Computed values

HfZrPdAu (P4mm) was studied in r²SCAN, where its principal EFG component Vzz at the Hf site equals 10.5 ×10²¹ V/m², its magnitude of the Hf quadrupole coupling constant equals 854 MHz and its position of the highest-frequency peak in the hafnium NQR spectrum equals 183 MHz. Within r²SCAN, ZnCu2SiTe3S (Cm, #8) is found to have a Cu root mean square displacement (1D RMSD) at 298 K of 0.123 Å, a Zn root mean square displacement (1D RMSD) at 298 K of 0.117 Å, a Si root mean square displacement (1D RMSD) at 298 K of 0.092 Å, a Te root mean square displacement (1D RMSD) at 298 K of 0.096 Å and a S root mean square displacement (1D RMSD) at 298 K of 0.096 Å. Within r2SCAN + spin-orbit coupling, conduction-band electrons in ScBiO3 (C2/c, #15) is found to have a maximum PF/τ at 900 K with a Seebeck coefficient of at least 100 μV/K in magnitude of 19 ×10¹⁰ W/(m K² s). Ca4AgZn (P4/mmm) was studied in r²SCAN, where its net spin moment equals 0.00 Bohr magnetons per atom. ScAuAl2 (Cmcm) was studied in r²SCAN, where its principal EFG component Vzz at the Au site equals 23.9 ×10²¹ V/m² and its asymmetry parameter of the electric field gradient at Au equals 0.18. the orthorhombic Rb2S3 (010)/kesterite Cu2ZnSnS4 (001) heterojunction was studied in r2SCAN+rVV10 with HSE06 band edges, where its VBO (film − the substrate) equals -0.49 eV and its CBO (film − the substrate) equals 0.58 eV. Within r2SCAN+rVV10 with HSE06 band edges, Fd-3m C(100) on R-3 CaSnF6(11-20) is found to have a VBO (film − the substrate) of 3.86 eV and a CBO (film − the substrate) of 1.19 eV. Within r2SCAN+rVV10, TiP2Se6 (R3, #146) is found to have a Ti root mean square displacement (1D RMSD) at 0 K of 0.046 Å, a P root mean square displacement (1D RMSD) at 0 K of 0.047 Å and a Se root mean square displacement (1D RMSD) at 0 K of 0.046 Å.